Simulation summary

CH2C/C54-TiSi2(111) (Si-terminated) / rev-vdW-DF2 / shortest bond from adsorbate C to surface Si: 1.85 Å / shortest bond from adsorbate C to surface Ti: 2.25 Å / C-C bond length within the adsorbate: 1.39 Å / C-H bond length within the adsorbate: 1.09 Å
CNH adsorbed on Ni/Si-terminated NiSi(111) / rev-vdW-DF2 / shortest bond from adsorbate C to surface Si: 1.86 Å / shortest bond from adsorbate C to surface Ni: 2.10 Å / shortest bond from adsorbate N to surface Si: 1.76 Å / C-N bond length within the adsorbate: 1.44 Å / N-H bond length within the adsorbate: 1.02 Å
CHCCHCCH on the silicon-terminated PtSi(011) surface, Miller index referred to axes b < a < c / rev-vdW-DF2 / shortest bond from adsorbate C to surface Si: 1.90 Å / shortest bond from adsorbate C to surface Pt: 2.38 Å / C-H bond length within the adsorbate: 1.10 Å / longest C-C bond length within the adsorbate: 1.49 Å
CH2CHCHC adsorbed on Si-terminated TiSi(210) (axes b < c < a) / rev-vdW-DF2 / shortest bond from adsorbate C to surface Si: 1.91 Å / shortest bond from adsorbate C to surface Ti: 2.07 Å / longest C-C bond length within the adsorbate: 1.45 Å / longest C-H bond length within the adsorbate: 1.10 Å
adsorbed SiICH2CHCH2 on Co/Si-terminated CoSi2(110) / rev-vdW-DF2 (remark: the surface itself rearranges) / shortest bond from adsorbate C to surface Si: 1.93 Å / shortest bond from adsorbate Si to surface Co: 2.23 Å / shortest bond from adsorbate Si to surface Si: 2.38 Å / C-C bond length within the adsorbate: 1.53 Å / C-Si bond length within the adsorbate: 1.93 Å / Si-I bond length within the adsorbate: 2.49 Å
CHNH2 on Si-terminated NbSi2(10-12) / rev-vdW-DF2 (remark: the surface itself rearranges) / shortest bond from adsorbate C to surface Si: 1.89 Å / shortest bond from adsorbate C to surface Nb: 2.50 Å / shortest bond from adsorbate N to surface Nb: 2.23 Å / C-H bond length within the adsorbate: 1.10 Å / C-N bond length within the adsorbate: 1.45 Å / longest N-H bond length within the adsorbate: 1.03 Å
SiCH2CHCH2 on the silicon-terminated IrSi(011) surface, Miller index referred to axes b < a < c / rev-vdW-DF2 / shortest bond from adsorbate C to surface Si: 1.94 Å / shortest bond from adsorbate Si to surface Ir: 2.47 Å / shortest bond from adsorbate Si to surface Si: 2.48 Å / C-H bond length within the adsorbate: 1.10 Å / longest C-C bond length within the adsorbate: 1.57 Å / C-Si bond length within the adsorbate: 1.93 Å
CH3NCH2 adsorbed on Si-terminated NiSi2(111) / rev-vdW-DF2 / shortest bond from adsorbate C to surface Si: 1.98 Å / shortest bond from adsorbate N to surface Si: 1.76 Å / longest C-H bond length within the adsorbate: 1.11 Å / longest C-N bond length within the adsorbate: 1.47 Å
CH3CCH adsorbed on Ni-terminated δ-Ni2Si(100) (axes b < a < c) / rev-vdW-DF2 / shortest bond from adsorbate C to surface Si: 1.99 Å / shortest bond from adsorbate C to surface Ni: 2.03 Å / C-H bond length within the adsorbate: 1.10 Å / longest C-C bond length within the adsorbate: 1.51 Å
CH2CHCH on Si-terminated TaSi2(10-12) / rev-vdW-DF2 / shortest bond from adsorbate C to surface Si: 1.84 Å / shortest bond from adsorbate C to surface Ta: 2.35 Å / longest C-H bond length within the adsorbate: 1.11 Å / longest C-C bond length within the adsorbate: 1.48 Å
CH(ads) on Si-precovered Rh(111) with an Si areal density of 15.9 × 10^14 cm⁻², 1.01 nm² cell / rev-vdW-DF2 / shortest bond from adsorbate C to surface Si: 1.92 Å / C-H bond length within the adsorbate: 1.10 Å
CH3CH adsorbed on Si-terminated ZrSi2(021) (axes c < a < b) / rev-vdW-DF2 / shortest bond from adsorbate C to surface Si: 1.83 Å / shortest bond from adsorbate C to surface Zr: 2.42 Å / C-H bond length within the adsorbate: 1.10 Å / C-C bond length within the adsorbate: 1.52 Å
surface-bound cyclo[CH(SiCl3)CHCHCHCH] on the Si-terminated RhSi(011) slab (MnP-type bulk cell with b < a < c) / rev-vdW-DF2 / shortest bond from adsorbate C to surface Si: 1.93 Å / shortest bond from adsorbate C to surface Rh: 2.41 Å / longest Cl-Si bond length within the adsorbate: 2.06 Å / Si-C bond length within the adsorbate: 1.87 Å / longest C-C bond length within the adsorbate: 1.57 Å
AlMe3 adsorbed on dried amorphous SiO2, with strained, exposed Si and 1.4 free OH per nm², coverage 0.69 per nm², intact / r2SCAN+rVV10 (remark: partly dissociated, with a bond stretched by over 18%; one small patch, and a learned potential made the glass; the surface is metastable, as it has a lower form; at best metastable, as a reacted form is lower in r2SCAN+rVV10) / shortest bond from adsorbate C to surface Si: 1.91 Å / shortest bond from adsorbate Al to surface O: 1.83 Å / largest change in Al-C bond length on adsorption: 0.421 Å
CH3 on Co/Si-terminated CoSi(100) with 7.7 preadsorbed O atoms/nm², 1.17 nm² cell / rev-vdW-DF2 (remark: the surface itself rearranges; the layer rearranges into a lower form than its reference; the layer has a lower arrangement that the search missed) / shortest bond from adsorbate C to surface Si: 1.89 Å / shortest bond from adsorbate C to surface Co: 2.34 Å / longest C-H bond length within the adsorbate: 1.14 Å
adsorbed cyclo[CH(SiH3)CHCHCHCH] on the Si-terminated tetragonal MoSi2(112) surface / rev-vdW-DF2 / shortest bond from adsorbate C to surface Si: 2.00 Å / longest Si-H bond length within the adsorbate: 1.50 Å / Si-C bond length within the adsorbate: 1.89 Å / longest C-C bond length within the adsorbate: 1.56 Å